DFT results

r²SCAN predicts that RuZnGe4 (I4/mcm) has a nearest neighbours (Ru–Zn) of 2.53 Å and a nearest neighbours (Ge–Ge) of 2.57 Å.
r²SCAN predicts that orthorhombic LaPd₃Si (Imma, #74) has a nearest neighbours (Pd–Si) of 2.43 Å and a nearest neighbours (La–Pd) of 3.05 Å.
r2SCAN+rVV10 gives monoclinic Ag₃SbBr₂Cl₆ (C2/m, #12) a nearest neighbours (Sb–Cl) of 2.43 Å and a nearest neighbours (Ag–Br) of 2.63 Å.
r²SCAN predicts that orthorhombic Na₂Cd₂F₇ (Cmmm, #65) has a nearest neighbours (Cd–F) of 2.16 Å and a nearest neighbours (Na–F) of 2.21 Å.
r²SCAN gives rhombohedral CsBe₂AcF₈ (R-3, #148) a nearest neighbours (Be–F) of 1.48 Å, a nearest neighbours (Ac–F) of 2.45 Å and a nearest neighbours (Cs–F) of 3.09 Å.
r²SCAN gives orthorhombic Y₂IrGe₆ (Cmce, #64) a nearest neighbours (Ir–Ge) of 2.39 Å, a nearest neighbours (Ge–Ge) of 2.44 Å and a nearest neighbours (Y–Ge) of 2.99 Å.
r²SCAN gives tetragonal Pd₁₅CuZn₄ (P4/mmm, #123) a nearest neighbours (Pd–Cu) of 2.71 Å, a nearest neighbours (Pd–Pd) of 2.71 Å and a nearest neighbours (Pd–Zn) of 2.73 Å.
r²SCAN predicts that tetragonal Ag₄ZnSn (P4/mmm, #123) has a nearest neighbours (Ag–Zn) of 2.70 Å, a nearest neighbours (Ag–Ag) of 2.89 Å and a nearest neighbours (Sn–Sn) of 3.07 Å.